First-principles data

Crystal	Symmetry	Functional	Result
Si2P2O	P-3m1	r2SCAN+rVV10	bulk modulus 44 GPa
Bi2FeGaO6	Pc	harmonic phonons (r2SCAN+U, with PBEsol+U's Born charges)	lowest optical phonon at Γ (negative if imaginary) by r2SCAN+U 53 cm⁻¹; highest phonon at Γ without the LO shift by r2SCAN+U 674 cm⁻¹; lowest phonon among the waves that double the cell (negative if imaginary) by r2SCAN+U 38 cm⁻¹; most imaginary phonon (negative, or 0 if there is none) by r2SCAN+U 0 cm⁻¹; top of the phonon spectrum by r2SCAN+U 674 cm⁻¹; mean phonon frequency by r2SCAN+U 301 cm⁻¹
Sr2HfSi2O8	R-3m	r2SCAN+rVV10	volume 12.0 Å³/atom
Tc5BeSi2(210)	I4/mcm	DFT-r2SCAN	work function 4.72 eV